amorphous HfO2 on monolayer WSe2, Hf atom (bonded to 6 O at 1.98 to 2.34 Å; 2.4 Å from the defect's centre; 2.5 Å into the amorphous HfO2 from the interface) at an O vacancy (charge +2; 1.5 Å into the amorphous HfO2 from the interface) in a stack | PBEsol ΔSCF on HSE06+D3(BJ) geometries (remark: atoms' shifts narrowly missed their lab check; one small model of the interface; includes a wider rearrangement of the stack; the frozen core made Hf's shifts 21% too large in test molecules) | EB(Hf 4f, with defect) − EB(Hf 4f, same atom without defect) 0.50 eV | Hf 4f core-level shift in the initial-state approximation, with respect to the same atom in the absence of the defect 0.49 eV | Hf 4f ΔBE, final-state part (with defect minus without, same atom) 0.01 eV
the reaction Ni(Cp)* + H* → Ni* + CpH* on Ni/Si-terminated NiSi(010) (axes b < a < c) | r²SCAN+rVV10//rev-vdW-DF2 (remark: the same calculation in rev-vdW-DF2 missed its lab check; the surface itself rearranges; the saddle is only one stage's, and another may be higher; DFT didn't follow the whole path) | activation barrier with respect to the separately adsorbed reactants 0.99 eV
gas-phase reaction RhF6 + H2O2 → Rh(OOH)F5 + HF | ωB97X-D3(BJ) | d(H–F) of the new bond in the second product 0.93 angstrom | Mayer bond order of the second product's new hydrogen–fluorine bond 0.97
uncoated NiAl(110) substrate, ordered monolayer of the phosphonic acid C10H6F17O3P (R-PO(OH)2 → RPO3H* + ½ H2, R = 1H,1H,2H,2H-perfluorodecyl), 2.89 molecules per nm², 1 per cell | rev-vdW-DF2 (remark: not checked against measurements) | average reaction energy per adsorbate (uncoated surface and gas as reference, negative = favourable) -2.90 eV | area-normalized reaction energy with respect to the uncoated substrate and the vapor (negative values favorable) -8.4 eV/nm² | substrate workfunction (WF) before SAM deposition 4.92 eV
interstitial Ag in amorphous ZrSiO4, charge +2, Fermi level at mid-gap, mean over cells' lowest sites | HSE06 on r²SCAN geometries (remark: not checked against measurements; a learned potential made the glass) | solution energy (atomic Ag reference) 0.19 eV
fivefold-coordinated site on ScF3(100), ligand transfer F* + AlCl(CH3)2 → CH3* + AlFCl(CH3), which hands CH3 to a top Sc atom (originally bonded to 5 F; already with 2 CH3 in place of as many F), 1.62 nm² cell | r²SCAN+rVV10 (remark: other bonds change too; the product has a lower form) | change in zero-point energy from the separated reactants to the separated products -0.01 eV
amorphous In-Zn mixed oxide with a molar In-to-Zn ratio of 2:1, O atom (neighbours In at 2.17 Å (which has 5 O), In at 2.18 Å (4 O), In at 2.26 Å (6 O), In at 2.30 Å (6 O); 3.77 Å from the defect) at an O vacancy (charge 0; the missing O was bonded to 2 In and 1 Zn; nearest metals In at 1.5 Å, In at 1.9 Å, Zn at 2.1 Å, Zn at 3.6 Å and In at 3.6 Å) | LAK on r²SCAN geometries (remark: such values missed their lab check; a learned potential made the glass; includes a lasting rearrangement of the glass) | ¹⁷O quadrupole coupling C_Q (eQV_zz/h) -1.39 MHz | EFG asymmetry parameter η 0.12
bare m-HfO2(001) surface, surface Hf atom (bonded to 5 O, and to 2 Cl of the adsorbate; 0.8 Å below the adsorbate-free surface's top heavy atom) beside intact adsorbed TaCl5, coverage 0.95 per nm² | HSE06 ΔSCF on r²SCAN+rVV10 geometries (remark: its lab check passed, but had no case like this; the surface is metastable, as it has a lower form; its calibration, in a metal, may not carry over; at best metastable, as a reacted form is lower; less sure for a transition metal in a compound) | Hf 4f7/2 BE (vs. E_vac of the adsorbate-free surface, one-point calibration to experiment) 22.32 eV
α-cristobalite SiO2(101) with 4.9 single silanols per nm², reaction O-H* + Sn(OMe)4 → O-Sn(OMe)3* + MeOH (first ligand exchange), 1.63 nm² cell | RPBE//r²SCAN+rVV10 (remark: r2SCAN+rVV10 missed its lab check on barriers) | Ea (from the adsorbed state) 0.28 eV | TS energy relative to isolated reactants 0.35 eV | E(TS) − E(adsorbed products) 0.55 eV | overall activation energy (maximum energy increase from any state to any later state, including desorption) 0.35 eV
beta-Ga2O3 [C2/m], Au on Ga's site, on the Ga site with 6 O neighbours at a mean 2.00 Å, net spin 0 μB at charge 0 and 1 μB at charge -1 | DD-r²SCAN (remark: such values missed their lab check) | relaxation energy in charge state 0, from the equilibrium geometry of charge state -1 1.41 eV | HR factor, q = 0, starting at the q = -1 geometry 30 | effective phonon energy ħΩ in charge state 0, along the 0/-1 configuration coordinate 42 meV | relaxation energy in charge state -1, from the equilibrium geometry of charge state 0 1.48 eV | HR factor, q = -1, starting at the q = 0 geometry 36 | effective phonon energy ħΩ in charge state -1, along the 0/-1 configuration coordinate 36 meV
reactant complex of the gas-phase ligand exchange Cu(acac)2 + SiCl4 → Cu(acac)Cl + SiCl3OC(CH3)(CHC(CH3)(O)), doublet; acac: acetylacetonate | ωB97X-D3(BJ) | ΔS(298 K, 1 bar) relative to separated reactants -147.7 J/(mol K) | q_Hirshfeld (first reactant fragment) -0.06 e | spin density summed over the first reactant's atoms 1.00
reaction Hf(NH2)CpCl3* → Hf(NH2)CpCl2* + Cl* on Hf/N-terminated HfN(100) | r²SCAN+rVV10//rev-vdW-DF2 (remark: this method puts whole depositions too far uphill) | reaction energy with each species adsorbed separately -0.72 eV
aqueous reaction Ga(OH)2(H2O)-OSi(OH)3 + F⁻ (Ga–O cleavage, Ga silicate cluster model), 3 further explicit waters, etchant at 1 mol/L, a path on which the metal first binds the new group | r²SCAN-D4/SMD//B3LYP-D4 (remark: this method missed its lab check; the metal has fewer neighbors than in many solids, so may react far more easily than its film; the metal may hold too few waters; ωB97M-V's barriers on metals are below measured ones; forms with a further bridge, which can be much lower, were left out) | log10 of the per-bond transition state theory rate in s⁻¹ at 25 °C in 1 M etchant 6.1
subsurface interstitial P under the Al-terminated Al3Ti(110) surface, 1.4 P atoms/nm², most stable site 2.15 to 5 Å deep | BEEF-vdW on rescaled rev-vdW-DF2 geometries (remark: the same calculation in rev-vdW-DF2 missed its lab check on pure metals; metastable, as a structure with a displaced host atom lies over 1 eV lower) | incorporation energy of P with μ_P = E(PH3) − 3/2 E(H2) (gas-phase molecules, negative when exothermic) 1.20 eV | ΔE vs. P(ads) 2.15 eV
substitutional C on an O site near the amorphous Al2O3/amorphous In3GaZn2O8 interface, 5.3 Å into the amorphous In3GaZn2O8 from interface 1 | HISS (remark: one site in one model; a metastable level in HSE06; the glass itself may hold the carrier; includes a wider rearrangement of the stack; the same calculation in HSE06 missed its lab check) | thermodynamic charge-state transition energy (+5/+4) measured from the valence band top of amorphous In3GaZn2O8 0.51 eV
baddeleyite (ZrO2), N_O–Si_Zr complex, charge 0, spin 1/2, on the O site with 4 Zr at a mean 2.21 Å, about C1 symmetry, nucleus: N with 1 Si at 1.77 Å and 3 Zr at 2.42 to 2.86 Å, part of the defect and with the most spin | HSE (remark: this charge is never the stable one) | ¹⁴N isotropic hyperfine coupling constant 25.4 MHz | dipolar hyperfine coupling T of ¹⁴N (A∥ = A_iso + 2T) 36.0 MHz | e²Qq/h (¹⁴N) 4.89 MHz | EFG asymmetry parameter η 0.78 | Voronoi spin population of the atom 0.790 electrons | l = 0 projected spin population in the atom's PAW sphere 0.019 electrons
MgZnO2 (Pmc21) with Sb on 6.25% of the Mg sites (1.3×10²¹ cm⁻³), ordered alloy, periodic array of neutral dopants, at the undoped r2SCAN lattice, site symmetry m, no spin-orbit coupling | HSE06 on r²SCAN geometries (remark: not checked against measurements; another form is close in energy, and other methods may prefer it) | εF − εc for rigid undoped-host bands at matched electron concentration 1.103 eV | DOS at the Fermi level in the rigid-band approximation (undoped host, same electron density) 2.2e+21 per eV per cm³
substitutional Cl at the O site in a-InGaZnO with In:Ga:Zn = 1:3:2, at an O site originally bonded to Ga at 1.89 Å, Zn at 1.99 Å, Zn at 1.99 Å, Zn at 2.00 Å | DD-PBE0 (remark: a learned potential made the glass; not checked against measurements; one site in one model; may include the glass's own relaxation; includes a lasting rearrangement of the glass) | Fermi level, counted upwards from the conduction band minimum, at which the ion takes two electrons and parts into a neutral O vacancy and a distant ion (charge +1) -0.08 eV
(0001) face of wurtzite-structure ZnO after hydroxylation, carrying 5.6 OH bridges per nm², O atom (in C3H9O3Sn; bonded to C and Sn; one of 2 alike) of the adsorbed product of the step O-H* + Sn(OMe)4 → O-Sn(OMe)3* + MeOH, coverage 0.92 per nm² | r²SCAN ΔSCF on r²SCAN+rVV10 geometries (remark: its lab check passed, but had no case like this; the slab has an unscreened polarization field; the slab's own field lowers the top's lines by roughly 0.2 eV against the substrate's; the product may have lower forms) | O 1s BE (vs. E_vac of the adsorbate-free surface, one-point calibration to experiment) 534.26 eV | O 1s relative binding energy (substrate line set to zero) 0.98 eV | initial-state component of the O 1s binding energy shift with respect to the substrate line 0.00 eV
an As dangling bond (backed by one As, one Ga and one In) with added O near the interface of Al2O3 on As-terminated In0.5Ga0.5As(001), 0.9 Å into the In0.5Ga0.5As from interface 1, the upper As-terminated (001) face of In0.5Ga0.5As against Al2O3 | r²SCAN (remark: one site in one model; one charge is only metastable; a lower structure may be missing; the passivant also bonds to other atoms; the same calculation in HSE06 missed its lab check) | trap energy ET − EV for the +1/0 transition, with respect to the In0.5Ga0.5As valence band -0.31 eV | trap energy ET − EV for the +1/-1 transition, with respect to the In0.5Ga0.5As valence band -0.73 eV | trap energy ET − EV for the 0/-1 transition, with respect to the In0.5Ga0.5As valence band -1.16 eV
the aqueous conversion of [Bi(NH2OH)2(H2O)6]³⁺ (distorted dodecahedral, singlet, ligand bound by 2 O on N, protonated at amine N ×2) to [Bi(NH2OH)2(H2O)4]³⁺ (octahedral, singlet, ligand bound by 2 O on N, protonated at amine N ×2), balanced by liquid water; ligand, in any protonation state: hydroxylamine | ωB97M-V/SMD//B3LYP-D4 with no outer waters (remark: not checked against measurements) | standard ΔG at 25 °C -1.8 kJ/mol
bilayer of GaSe-type Ga2SSe (Se-Ga-Ga-S from the bottom) on GaSe in AbbA AbbA stacking, sites lettered from the bottom, anions in capitals, strained to a common lattice | optB86b-vdW (remark: not checked against measurements) | electrostatic potential offset between vacuum plateaus (top minus bottom) -264.1 mV
reaction CoCp(CO)2(g) + 1/2 CH3OH(g) → Co(s) + CpH(g) + 1/2 HCHO(g) + 2 CO(g) | ωB97M-V with measured sublimation enthalpies (remark: this method missed its lab check) | ΔH(298 K) of reaction 0.37 eV
CH3OH on O-precovered Mo(110) (6.2 O/nm²), 1.12 nm² cell | optB88-vdW//rev-vdW-DF2 (remark: the same calculation in rev-vdW-DF2 missed its lab check on clean surfaces) | adsorption energy ΔE_ads (exothermic negative) -0.97 eV | shift in adsorption energy vs. the clean surface (positive if weaker) -0.10 eV
Rh(100)-mediated conversion of Rh(cyclo[C(CH2)CHCHCHCH])(1,3-CHD)* to Rh(1,3-CHD)* and cyclo[C(CH2)CHCHCHCH]*, chd: 1,3-cyclohexadiene | r²SCAN+rVV10//rev-vdW-DF2 (remark: this method puts whole depositions too far uphill; an adsorbate's ring lies on the surface, and has nearly left its metal) | reaction energy with each species adsorbed separately -0.15 eV
amorphous In-Ga mixed oxide with a molar In-to-Ga ratio of 1:2, O atom (bonded to 1 In and 2 Ga; 3.69 Å from the defect) at an O vacancy (charge +2; the missing O was bonded to 2 In and 2 Ga; nearest metals Ga at 2.3 Å, In at 2.4 Å, Ga at 2.4 Å, In at 2.4 Å and Ga at 3.3 Å) | LAK on r²SCAN geometries (remark: such values missed their lab check; a learned potential made the glass) | ¹⁷O quadrupole coupling C_Q (eQV_zz/h) 5.28 MHz
AlAs (aluminum arsenide) [F-43m], in compression along [100], other stresses relaxed | r²SCAN | energy increase ΔE over the unstrained state at 12% compressive strain 71.2 meV per atom | energy increase ΔE over the unstrained state at 14% compressive strain 94.2 meV per atom | energy increase ΔE over the unstrained state at 16% compressive strain 119.5 meV per atom | energy increase ΔE over the unstrained state at 18% compressive strain 147.2 meV per atom | energy increase ΔE over the unstrained state at 20% compressive strain 177.0 meV per atom | energy increase ΔE over the unstrained state at 22% compressive strain 208.8 meV per atom
P substituting for Al at the Σ5 (310)[001] symmetric tilt grain boundary in θ-CuAl2, 1.1 solute atoms per nm² | r²SCAN (remark: not checked against measurements; may include another fault beside the boundary) | segregation energy at the most favorable site relative to the corresponding bulk CuAl2 site, negative if segregating -0.51 eV
non-crystalline In–Ga–Zn oxide with [In]:[Ga]:[Zn] = 2:1:2, O atom (bonded to 2 In and 1 Ga; 3.49 Å from the defect) at an O vacancy holding two H (charge +2; as one H on metal and a hydroxyl; the missing O was bonded to 2 In and 1 Zn; nearest metals In at 1.8 Å, Zn at 2.5 Å, Zn at 2.7 Å, In at 2.8 Å and Zn at 3.2 Å) | LAK on r²SCAN geometries (remark: such values missed their lab check; a learned potential made the glass; the structure isn't a minimum in HSE06; includes a lasting rearrangement of the glass) | ¹⁷O quadrupole coupling C_Q (eQV_zz/h) 4.91 MHz
IrSi (iridium silicide) [Pnma], migration of the vanadium interstitial, axes b < a < c | r²SCAN | net atomic charge of V from Bader analysis, lowest-energy state 1.05 e | magnetic moment of V in the lowest-energy state 0.73 μB | ΔV_rel (ground state) 18.0 Å3 | shortest V-Si distance in the lowest-energy state 2.32 angstrom | shortest V-Ir distance in the lowest-energy state 2.42 angstrom
amorphous In-Ga mixed oxide with a molar In-to-Ga ratio of 2:1, O atom (bonded to 3 In and 1 Ga at 2.09 to 2.27 Å), defect-free, quenched sample 5 | HSE06 on r²SCAN geometries (remark: such values missed their lab check; a learned potential made the glass) | ¹⁷O quadrupole coupling C_Q (eQV_zz/h) 2.66 MHz
single Co atom adsorbed on the Ta(110) surface at a biaxial tensile strain of 1.5% | RPBE (remark: the same calculation in r2SCAN+rVV10 missed its lab check on metal adatoms; functionals disagree on its spin) | E_ads (vs. isolated atom, negative = bound) -4.369 eV